Simulation summary

r2SCAN meta-GGA gives Sr₂In₃Al (space group Cm) a DOS at EF of 0.26 per eV per atom.
r2SCAN meta-GGA predicts that TiMo (space group Imma) has a volume of 16.0 Å3/atom.
r2SCAN+rVV10 predicts that CuInZrTe₂Se (space group Cmcm) has an EFG tensor eigenvalue Vzz for Te of 9.07 ×10²¹ V/m², a tellurium electric field gradient (EFG) asymmetry parameter of 0.36, an EFG tensor eigenvalue Vzz for Se of -5.80 ×10²¹ V/m² and a selenium electric field gradient (EFG) asymmetry parameter of 0.53.
r2SCAN meta-GGA gives LiRhSnO₄ (space group Imma) an elastic shear modulus of 61.4 GPa, an elastic modulus (E) of 157 GPa, a Poisson's ratio of 0.28, a density of 5.93 g/cm3, a B of 117 GPa and a universal anisotropic index of 0.18.
r2SCAN+rVV10 predicts that BaPtBi (space group C2/m) has a mean Ba Bader volume of 28.8 Å3, a mean Pt Bader volume of 26.6 Å3 and a mean Bi Bader volume of 36.9 Å3.
r2SCAN+rVV10 predicts that Y₄P₃ (space group R3̄m) has a spectral reflectance R(λ) at 450 nm of 33 %, a spectral reflectance R(λ) at 550 nm of 23 %, a spectral reflectance R(λ) at 633 nm of 37 % and a spectral reflectance R(λ) at 650 nm of 40 %.
r2SCAN meta-GGA gives La2Pt4InSb3 (space group P-4m2) a bulk resistivity times mean free path along the axis where the product is largest of 26.5 ×10⁻¹⁶ Ω m².
r2SCAN+rVV10 gives Li₂ZrBr₆ (space group P3̄1m) a number of 4d electrons per zirconium atom in filled states of 2.5, a number of 4p electrons per bromine atom in filled states of 5.4 and a normalized first moment of the occupied Br 4p projected density of states about the VBM of -1.50 eV.
r2SCAN+rVV10 gives Rb2CdSnBr6 (space group R-3) a calculated minimum vertical gap between the valence and conduction bands of 2.48 eV and a calculated band gap with SOC of 1.84 eV.
HSE06 hybrid DFT gives C5H6N4 (space group P-1) a calculated band gap of 4.01 eV.
r2SCAN with spin–orbit coupling predicts that KNaS₂ (space group P6̄2m) has a spin splitting ΔEVB of 0.00 meV and a SOC-induced conduction-band spin splitting of 0.00 meV.
r2SCAN+rVV10 gives Rb2TlTeS (space group P21/m) a real part of the dielectric constant at a wavelength of 633 nm of 4.7 and an Im(ε) at 633 nm of 1.1.
r2SCAN meta-GGA predicts that ZrAl5 (space group Cmmm) has a spectral extent of optical hyperbolicity of 0.00 eV and a mean interband ε″ (800–2500 nm) of 50.
r2SCAN meta-GGA predicts that LaYNi2P2 (space group P-3m1) has an EFG tensor eigenvalue Vzz for Ni of 6.62 ×10²¹ V/m², a nickel electric field gradient (EFG) asymmetry parameter of 0.00, a magnitude of the Ni quadrupole coupling constant of 25.9 MHz, a highest-frequency Ni NQR line of 13.0 MHz, an EFG tensor eigenvalue Vzz for P of -0.93 ×10²¹ V/m² and a phosphorus electric field gradient (EFG) asymmetry parameter of 0.00.
r2SCAN meta-GGA predicts that TaPt7 (space group C2/m) has an elastic shear modulus of 93.3 GPa, an elastic modulus (E) of 251 GPa, a Poisson's ratio of 0.35, a density of 20.8 g/cm3, a B of 274 GPa and a universal anisotropic index of 0.53.
r2SCAN meta-GGA predicts that YMgFe (space group Cmcm) has a formation energy from the elements of 0.04 eV atom⁻¹.